Within r2SCAN+rVV10 and r2SCAN, PBr7 [Pnma] is found to have an αe of 3.83, a polaron binding energy for electrons of 60 meV, a m*_pol (electron) of 4.0 mₑ and an average ħω_LO of 14 meV.
Within r2SCAN+rVV10 and r2SCAN, tetragonal Ba4Sb2O [#107] is found to have an αe of 1.04, a polaron binding energy for electrons of 23 meV, a m*_pol (electron) of 0.28 mₑ, a Fröhlich coupling constant α for holes of 1.30, a hole-polaron binding energy Eb of 28 meV and a polaron effective mass mp* (holes) of 0.47 mₑ.
monoclinic AgZnAsS3 [#9] was studied in r²SCAN, where its αe equals 0.924, its polaron binding energy for electrons equals 26 meV, its m*_pol (electron) equals 0.65 mₑ, its Fröhlich coupling constant α for holes equals 1.36, its hole-polaron binding energy Eb equals 39 meV and its polaron effective mass mp* (holes) equals 1.6 mₑ.
Within r²SCAN, BaLa2O4 [Cmcm] is found to have an αe of 2.94, a polaron binding energy for electrons of 169 meV, a m*_pol (electron) of 1.4 mₑ, a Fröhlich coupling constant α for holes of 5.45, a hole-polaron binding energy Eb of 338 meV and an average ħω_LO of 55 meV.
Within r2SCAN+rVV10 and r2SCAN, orthorhombic Sr2BiInS5 (strontium bismuth indium sulfide) [#36] is found to have an αe of 1.40, a polaron binding energy for electrons of 41 meV, a m*_pol (electron) of 0.40 mₑ, a Fröhlich coupling constant α for holes of 2.06, a hole-polaron binding energy Eb of 61 meV and a polaron effective mass mp* (holes) of 1.0 mₑ.
Within r²SCAN, tetragonal Ba5Au2O8 (barium gold oxide) [#139] is found to have an αe of 2.59, a polaron binding energy for electrons of 99 meV, a m*_pol (electron) of 1.0 mₑ, a Fröhlich coupling constant α for holes of 4.54, a hole-polaron binding energy Eb of 180 meV and a polaron effective mass mp* (holes) of 6.5 mₑ.
LaB2O4F [Pbca] was studied in r²SCAN, where its αe equals 17.9, its Fröhlich coupling constant α for holes equals 7.23 and its average ħω_LO equals 56 meV.
Within r²SCAN, CaGeO3 perovskite [#62] is found to have an αe of 1.80, a polaron binding energy for electrons of 144 meV, a m*_pol (electron) of 0.71 mₑ, a Fröhlich coupling constant α for holes of 3.73, a hole-polaron binding energy Eb of 308 meV and a polaron effective mass mp* (holes) of 5.1 mₑ.
Al5C3N [P63/mmc] was studied in r²SCAN, where its αe equals 0.771, its polaron binding energy for electrons equals 65 meV, its m*_pol (electron) equals 0.42 mₑ and its average ħω_LO equals 83 meV.
Ba2MgS3 [Pnma] was studied in r2SCAN+rVV10 and r2SCAN, where its αe equals 1.87, its polaron binding energy for electrons equals 63 meV, its m*_pol (electron) equals 0.70 mₑ, its Fröhlich coupling constant α for holes equals 2.91, its hole-polaron binding energy Eb equals 100 meV and its polaron effective mass mp* (holes) equals 2.5 mₑ.
Within r²SCAN, tetragonal LiSr4Si4N8F [#104] is found to have an αe of 1.99, a polaron binding energy for electrons of 137 meV, a m*_pol (electron) of 1.1 mₑ, a Fröhlich coupling constant α for holes of 2.49, a hole-polaron binding energy Eb of 175 meV and an average ħω_LO of 67 meV.
Within r²SCAN, CaIrO3-type MgGeO3 is found to have an αe of 1.69, a polaron binding energy for electrons of 132 meV, a m*_pol (electron) of 0.43 mₑ, a Fröhlich coupling constant α for holes of 4.26, a hole-polaron binding energy Eb of 349 meV and a polaron effective mass mp* (holes) of 6.0 mₑ.